{"formula": "Li2Sr2HfSe5", "sg": "C2/m, #12", "case": "(10-1) surface plane", "xc": "r2SCAN", "remark": "may be polar", "surface energy [J/m²]": 0.74}
{"formula": "CS2", "sg": "Cmce, #64", "case": "(012) surface plane", "xc": "r2SCAN+rVV10", "surface energy [J/m²]": 0.12}